[revTPSS] Ca2AuGa [P4/mmm], neutral Ga vacancy, 32-atom cell: electronic density of states near the Fermi level (within about 0.4 eV) = 0.585 states/eV per atom
[optPBE-vdW] LaZrSi [P4/nmm], Ta substituting for Zr, 1 in 8: electronic density of states near the Fermi level (within about 0.4 eV) = 1.160 states/eV per atom
[OFR2] Ba3CaAu [R-3m], Hf substituting for Ca, 1 in 7: electronic density of states near the Fermi level (within about 0.4 eV) = 1.454 states/eV per atom
[optPBE-vdW] Zr2RuRh [Amm2]: electronic density of states near the Fermi level (within about 0.4 eV) = 0.535 states/eV per atom
[AM05] Ba2AgZn3In4 [P-4m2], neutral H interstitial defect, 30-atom cell: electronic density of states near the Fermi level (within about 0.4 eV) = 0.484 states/eV per atom
[HISS] Hf2Zr4Nb2CN7 [Cm], far pair: electronic density of states near the Fermi level (within about 0.4 eV) = 0.287 states/eV per atom
[DFT-r2SCAN] Nb2Pd [P4/nmm]: electronic density of states near the Fermi level (within about 0.4 eV) = 0.790 states/eV per atom
[rev-vdW-DF2] Sr2ZnGa4Ge3 [P-4m2]: electronic density of states near the Fermi level (within about 0.4 eV) = 0.308 states/eV per atom
[r²SCAN+rVV10] HfNi3Zn2 [P-3m1], Cu substituting for Zn (next to 3 Hf, 8 Ni and 3 Zn), 1 in 12: electronic density of states near the Fermi level (within about 0.4 eV) = 0.583 states/eV per atom
[DFT-PBEsol] Ca2GaBi4 [I4/mmm], neutral Ga on the Bi site, 28-atom cell: electronic density of states near the Fermi level (within about 0.4 eV) = 0.445 states/eV per atom
[rev-vdW-DF2] NbRh [P2/m], Co substituting for Rh (site 2 of 2), 1 in 12: electronic density of states near the Fermi level (within about 0.4 eV) = 0.957 states/eV per atom
[r²SCAN+SOC] YHfGe [P4/nmm]: electronic density of states near the Fermi level (within about 0.4 eV) = 0.688 states/eV per atom
[HSEsol] Mn4InCo7Si4 [Fd-3m], far pair: electronic density of states near the Fermi level (within about 0.4 eV) = 0.196 states/eV per atom, spin polarisation near the Fermi level = 28.63 %, M_tot per cell = 46.21 Bohr magnetons, largest local spin magnetic moment μ_spin = 3.710 Bohr magnetons
[DFT-HSE06] La3Pt3Ge [P-1], Zn substituting for Ge, 1 in 4: electronic density of states near the Fermi level (within about 0.4 eV) = 0.577 states/eV per atom
[BEEF-vdW] Ba2Cu4SnSb3 [P-4m2]: electronic density of states near the Fermi level (within about 0.4 eV) = 0.342 states/eV per atom
[r²SCAN+SOC] YPdGe2 [P21/m], Hf substituting for Y, 1 in 8: electronic density of states near the Fermi level (within about 0.4 eV) = 0.314 states/eV per atom
[DFT-HSE06] A15 Nb3Pt [Pm-3n], Lu substituting for Pt, 1 in 8: electronic density of states near the Fermi level (within about 0.4 eV) = 0.736 states/eV per atom
[mTASK] ZrRh3Zn2 [P-3m1], Nb substituting for Zr, 1 in 6: electronic density of states near the Fermi level (within about 0.4 eV) = 0.313 states/eV per atom
[DFT-PBEsol] Cu3SbSe4 [I-42m], Mo substituting for Cu (site 1 of 2), 16.7% Mo: electronic density of states near the Fermi level (within about 0.4 eV) = 0.348 states/eV per atom, spin polarisation near the Fermi level = 8.47 %, M_tot per cell = 0.640 Bohr magnetons, largest local spin magnetic moment μ_spin = 0.401 Bohr magnetons
[HISS] Sr2AuAl7 [P4mm], Ni substituting for Al (site 1 of 5), 1 in 28: electronic density of states near the Fermi level (within about 0.4 eV) = 0.256 states/eV per atom
[DFT-PBEsol] Ca2BiAs [P4/mmm], neutral Bi vacancy, 32-atom cell: electronic density of states near the Fermi level (within about 0.4 eV) = 0.432 states/eV per atom
[mBEEF] ZrPtSe2Te2 [P-3m1], neutral H interstitial defect, 24-atom cell: electronic density of states near the Fermi level (within about 0.4 eV) = 0.204 states/eV per atom
[DFT-PBEsol] MnP-type PtSi, Pd substituting for Pt, 25% Pd: electronic density of states near the Fermi level (within about 0.4 eV) = 0.253 states/eV per atom
[DFT-r2SCAN] ordered ScP0.25As0.25Sb0.5 [P2/m], neutral As on the P site, 32-atom cell: electronic density of states near the Fermi level (within about 0.4 eV) = 0.184 states/eV per atom
[r²SCAN+rVV10] Pb2Sn3HgTe6 [P-1], Sb substituting for Pb, 1 in 6: electronic density of states near the Fermi level (within about 0.4 eV) = 0.232 states/eV per atom
[DFT-r2SCAN] Ba8AuAg3 [R-3m], neutral Ba monovacancy (next to 2 Ag and 1 Au), 24-atom cell: electronic density of states near the Fermi level (within about 0.4 eV) = 1.002 states/eV per atom
[DFT-PBEsol] ordered FeGa0.5Al0.5 [Fm-3m]: electronic density of states near the Fermi level (within about 0.4 eV) = 1.124 states/eV per atom, spin polarisation near the Fermi level = -56.40 %, largest local spin magnetic moment μ_spin = 0.688 Bohr magnetons
[vdW-DF3-opt2] Zr3Pd2Al [P4/mmm], Hf substituting for Zr (next to 4 Al, 4 Pd and 4 Zr), 1 in 12: electronic density of states near the Fermi level (within about 0.4 eV) = 0.898 states/eV per atom
[DFT-r2SCAN] La2AuGe [P4/mmm], neutral Ge vacancy, 32-atom cell: electronic density of states near the Fermi level (within about 0.4 eV) = 0.785 states/eV per atom
[DFT (LDA)] Sn5Ge4Si3 [Cm], Bi substituting for Sn (next to 1 Ge and 3 Sn), 1 in 15: electronic density of states near the Fermi level (within about 0.4 eV) = 0.234 states/eV per atom
[DFT-HSE06] LaAuZnAs2 [P3m1]: electronic density of states near the Fermi level (within about 0.4 eV) = 0.051 states/eV per atom
[r²SCAN+SOC] Al4Ti3C6 [R-3m], Hf substituting for Ti (site 2 of 2), 1 in 12: electronic density of states near the Fermi level (within about 0.4 eV) = 0.153 states/eV per atom